- InS(101) [Pnnm]/CsF(110) [Fm-3m] interface: r2SCAN+rVV10 interfacial work of separation 0.56 J/m², shortest distance across the interface 2.14 Å, interface dipole potential step ΔV 2.72 eV